Task: estimate the HSE06 on r2SCAN geometries result for a Zn atom (bonded to 4 O at 1.91 to 2.02 Å) (the lower in coupling of 2 such) in amorphous InGaZnO4 with a low mass density of 5.24 g cm⁻³ (defect-free, quenched sample 7) (remark: such values missed their lab check; a learned potential made the glass).
Answer: QCC C_Q for Zn-67 -20.1 MHz

Task: estimate the rev-vdW-DF2 result for Al/Co-terminated CoAl(110) with adsorbed CH3N(C)CHCH (remark: the program warned about an electronic state).
Answer: net adsorbate charge (Bader partitioning of the electron density) -1.33 e, change in work function due to adsorption of one adsorbate per 0.91 nm² -1.15 eV and ω_max of the adsorbate (harmonic) 3071 1/cm